DFT results

At the r2SCAN level, YIn₂ScN₄ in P3m1 ((112̄0) plane strained biaxially by -3%) shows a cell volume per atom of 15 Å³ per atom.